DFT results

Q: What does r²SCAN+U give for monoclinic Mn2F5 (manganese fluoride) (space group C2/m)?
A: The magnetic moment is 0.00 μ_B/atom.

Task: estimate the DFT-PBE result for tetragonal intermetallic V2Rh4ZnGa (space group P4/mmm).
Answer: maximum local moment m_max 0.90 Bohr magnetons, magnetization 0.24 T, abs((N_↑ − N_↓)/(N_↑ + N_↓)) at EF 64 % and energy change from FM to the most stable non-FM ordering 17 meV per magnetic atom